| formula | case | method | remark | initial-state O 1s core-electron binding energy shift (ΔCEBE) induced by the defect on one atom lying 3.5 Å from its centre, the higher in value of 2 classes at that radius [eV] | initial-state O 1s XPS shift produced by the defect at a single atomic site 3.9 Å from its center [eV] | initial-state O 1s XPS shift produced by the defect at a single atomic site 4.2 Å from its center [eV] | initial-state O 1s XPS shift produced by the defect at a single atomic site 4.3 Å from its center [eV] | initial-state O 1s XPS shift produced by the defect at a single atomic site 4.6 Å from its center [eV] | initial-state Si 2p XPS shift produced by the defect at a single atomic site 4.6 Å from its center [eV] |
|---|---|---|---|---|---|---|---|---|---|
| SiO2 on Si0.75Ge0.25(001) strained to Si | Si dangling bond (backed by two Si and one Ge, a model of the Pb1 centre) with added OH (charge 0; 0.2 Å into the amorphous SiO2 from the interface; nearest its centre are O at 0.5 Å, H at 1.0 Å and Si at 1.3 Å) in a stack | PBEsol on HSE06 geometries | atoms' shifts narrowly missed their lab check; one small model of the interface; the alloy is an ordered stand-in | -0.04 | -0.01 | -0.02 | 0.09 | 0.10 | 0.03 |